compound; symmetry; system; method; E_vac − E_F [eV]
tetragonal pentatantalum trisilicide; -; (112) slab; DFT-r2SCAN; 3.88
Al2Ba; Fd-3m, cubic; (111) slab; DFT-r2SCAN; 1.57
BiHf2; I4/mmm, tetragonal; (001) slab; r2SCAN+rVV10; 3.47
BaPd2Si; Pnma; (011) surface; DFT-r2SCAN; 2.45
AuCuO2; C2/m, monoclinic; (100) slab; DFT-r2SCAN; 5.72
CuBa2Si; Cmcm, orthorhombic; (100) slab; DFT-r2SCAN; 2.58
Sn2Rh; I4/mcm, tetragonal; (101) slab; DFT-r2SCAN; 4.44
Li2Cs7Si2O8; P-1, triclinic; (110) slab; DFT-PBE; 1.35